Simulation summary

Formula & Space group & Case & Functional & Result \\
\hline
neighborite (sodium magnesium fluoride) & - & (100)-oriented surface, outermost layer 2 F, subsurface Na & DFT (r2SCAN) & displacement of surface fluorine atoms away from the middle of the slab -0.19 angstrom \\
AgCu$_2$PS$_4$ & Pmn2$_1$ & (120)-oriented surface, outermost layer CuS, subsurface Ag, S and 2 S & DFT (r2SCAN) & displacement of surface copper atoms away from the middle of the slab -0.60 angstrom; displacement of surface sulfur atoms away from the middle of the slab 0.06 angstrom \\
L12 ScIn$_3$ & - & (110)-oriented surface, outermost layer half a layer of In, subsurface ScIn & DFT (r2SCAN) & displacement of surface indium atoms away from the middle of the slab -0.10 angstrom \\
Ba$_2$GaSnAs & P2$_1$/m & (100)-oriented surface, outermost layer As, subsurface Ba & r2SCAN+rVV10 & displacement of surface arsenic atoms away from the middle of the slab 0.17 angstrom \\
Cr2SiO4 & Fddd & (111) surface, ending in Cr over O & r2SCAN+U & displacement of surface chromium atoms away from the middle of the slab -0.72 angstrom \\
Ba5Mo2O10 & Cc & (010) surface, ending in half a plane of Ba4O2 over O & r2SCAN+U & displacement of surface barium atoms away from the middle of the slab -0.26 angstrom; displacement of surface oxygen atoms away from the middle of the slab 0.20 angstrom \\
NaBr·2H$_2$O & P2$_1$/c & (010)-oriented surface, outermost layer H (out of HO), subsurface O (out of HO) and H & r2SCAN+rVV10 & displacement of surface hydrogen atoms away from the middle of the slab 0.47 angstrom \\
Cr2(SO4)3 & R-3 & (01-12) surface, ending in O over O and O & r2SCAN+U & displacement of surface oxygen atoms away from the middle of the slab 0.06 angstrom \\
Mn$_2$Al$_{13}$ & P$\bar{1}$ & (011)-oriented surface, outermost layer Al, subsurface 2 Al & DFT (r2SCAN) & displacement of surface aluminum atoms away from the middle of the slab -0.44 angstrom \\
MoSi2-type Hf$_2$Cu & - & (103)-oriented surface, outermost layer Hf$_2$Cu, subsurface Hf$_2$Cu & DFT (r2SCAN) & displacement of surface hafnium atoms away from the middle of the slab -0.02 angstrom; displacement of surface copper atoms away from the middle of the slab -0.19 angstrom \\
Sc$_5$TiZn$_6$ & Cmmm & (010)-oriented surface, outermost layer Sc$_2$Zn$_2$, subsurface ScTiZn$_2$ & DFT (r2SCAN) & displacement of surface zinc atoms away from the middle of the slab -0.14 angstrom \\
YCuSi & P6$_3$/mmc & (10$\bar{1}$0)-oriented surface, outermost layer half a layer of Y, subsurface CuSi & DFT (r2SCAN) & displacement of surface yttrium atoms away from the middle of the slab -0.12 angstrom \\
CaAu2Ge2 & I4/mmm & (101) surface, ending in half a plane of Ca over Au & DFT (r2SCAN) & displacement of surface calcium atoms away from the middle of the slab -0.41 angstrom \\
TaFe2 & P63/mmc & (10-11) surface, ending in half a plane of Fe over 2 Fe & DFT (r2SCAN) & displacement of surface iron atoms away from the middle of the slab -0.25 angstrom \\
LaIr$_2$Ge$_2$ & P4/nmm & (100)-oriented surface, outermost layer LaIr$_2$Ge$_2$, subsurface LaIr$_2$Ge$_2$ & DFT (r2SCAN) & displacement of surface lanthanum atoms away from the middle of the slab -0.14 angstrom \\
AlRhO$_3$ & P6$_3$/mmc & (10$\bar{1}$1)-oriented surface, outermost layer half a layer of Rh, subsurface 2 O & DFT (r2SCAN) & displacement of surface rhodium atoms away from the middle of the slab -0.41 angstrom \\
B$_2$S$_2$O$_9$ & C2 & (001)-oriented surface, outermost layer O, subsurface SO & r2SCAN+rVV10 & displacement of surface oxygen atoms away from the middle of the slab 0.02 angstrom \\
SrGaMoO$_5$ & C2/c & (110)-oriented surface, outermost layer O, subsurface Sr & r2SCAN+U & displacement of surface oxygen atoms away from the middle of the slab -0.17 angstrom \\
ZrNi$_4$Zn & F$\bar{4}$3m & (110)-oriented surface, outermost layer half a layer of Ni, subsurface ZrNi$_2$Zn & DFT (r2SCAN) & displacement of surface nickel atoms away from the middle of the slab -0.20 angstrom \\
Ba3LaInO6 & R-3c & (11-20) surface, ending in 2 Ba over 2 O & DFT (r2SCAN) & displacement of surface barium atoms away from the middle of the slab -0.24 angstrom \\
Mn$_2$Sn$_3$O$_8$ & C2/m & (110)-oriented surface, outermost layer O, subsurface O and Mn & r2SCAN+U & displacement of surface oxygen atoms away from the middle of the slab 0.08 angstrom \\
ThCr2Si2-type PrNi$_2$As$_2$ & - & (101)-oriented surface, outermost layer As, subsurface Ni & DFT (r2SCAN) & displacement of surface arsenic atoms away from the middle of the slab 0.03 angstrom \\
NiSb2 & Pnnm & (101) surface, ending in Sb over Ni & DFT (r2SCAN) & displacement of surface antimony atoms away from the middle of the slab -0.17 angstrom \\
Ti3Co5B2 & P4/mbm & (110) surface, ending in half a plane of Ti over TiCo2 & DFT (r2SCAN) & displacement of surface titanium atoms away from the middle of the slab -0.06 angstrom \\